Computed values

Within PBEsol, a sheet of TaNbSn4Se12 is found to have a work function of 5.4 eV.
Within PBE, the (100) surface of C11b niobium disilicide (I4/mmm, tetragonal) (4.9 Å film) is found to have a work function of 4.4 eV. In experiments on NbSi2 (P6222), the work function is 4.18 eV (298 K).
The (10-10) surface of delta′-NbN (P63/mmc) (7.7 Å film) was studied in PBEsol, where its work function equals 3.7 eV. Measurements on NbN (phase not stated) find a work function of 3.92 eV.
The (11-20) surface of WC-type tantalum carbide (10.6 Å film) was studied in PBEsol, where its work function equals 4.1 eV. When TaC (Fm-3m) is measured, the work function is 3.8 eV.
The (11-20) surface of TiMoN₂ (P-6m2, hexagonal) (5.7 Å film) was studied in LDA, where its work function equals 4.0 eV.
The (0001) surface of Ru₃Ga (P6₃/mmc, hexagonal) (8.7 Å film) was studied in BLYP (remark: doubtful), where its work function equals 4.2 eV.
Within PBE, a 2D sheet of TaVNb₂S₈ is found to have a work function of 5.5 eV.
Within PBE, the (11-20) surface of CoNi₂Si₆ (P-3m1, trigonal) (7.5 Å film) is found to have a work function of 4.7 eV.
The (010) surface of nisbite (nickel diantimonide) (12.7 Å film) was studied in r2SCAN, where its work function equals 4.6 eV.
Within PBEsol+D3(BJ), the (11-20) surface of A7 antimony (4.4 Å film) is found to have a work function of 4.2 eV. Experimentally, Sb (rhombohedral, R-3m) has a work function of 4.55 eV.
A slab cut parallel to the (001) plane of ordered W₀.₅Mo₀.₅ (about 13 Å thick ({110} on the underlying cubic axes)) was studied in r2SCAN, where its work function equals 4.8 eV.
Within r2SCAN, the (010) surface of Ta₂Mo₃ (Fmmm, orthorhombic) (9.2 Å film) is found to have a work function of 4.7 eV.
The (010) surface of nickel monophosphide (Pbca, orthorhombic) (10.3 Å film) was studied in WC, where its work function equals 5.1 eV.
Within PW91, the (100) surface of CaMnCoP₂ (I-4m2, tetragonal) (7.6 Å film) (remark: doubtful) is found to have a work function of 4.1 eV.
A sheet of Ge4TeS3Se4 was studied in PBEsol (remark: doubtful), where its work function equals 5.6 eV.
Within PBE+SOC, the (001) surface of FeB-type hafnium monosilicide (Pnma, orthorhombic) (10.5 Å film) is found to have a work function of 4.0 eV.
The (311) surface of Mg (Fm-3m) (5.4 Å film) was studied in r2SCAN, where its work function equals 3.8 eV. In experiments on Mg (P63/mmc), the work function is 3.7 eV (in vacuum).
Within PBE, the (010) surface of ordered Hf₀.₅Ti₀.₅Si (P2₁/m, monoclinic) (3.7 Å film) is found to have a work function of 4.2 eV.
Within r2SCAN, the (100) surface of CoPdGe (P4/nmm, tetragonal) (5.4 Å film) (remark: doubtful) is found to have a work function of 4.6 eV.
The (010) surface of InSn (C2/m, monoclinic) (5.1 Å film) was studied in PBEsol, where its work function equals 4.1 eV.
The (010) surface of Pt4InSb (C2/m) (5.9 Å film) was studied in r2SCAN, where its work function equals 4.8 eV.
The neutral S vacancy (VS) in a sheet of WHfSTe₃ (36-atom cell) was studied in PBEsol (remark: doubtful), where its work function equals 4.9 eV.
The (11-20) surface of CoCuAl (P3m1, trigonal) (4.0 Å film) was studied in PBE, where its work function equals 4.3 eV.
Within LDA, the (010) surface of TaVF (Cm, monoclinic) (7.6 Å film) is found to have a work function of 4.0 eV.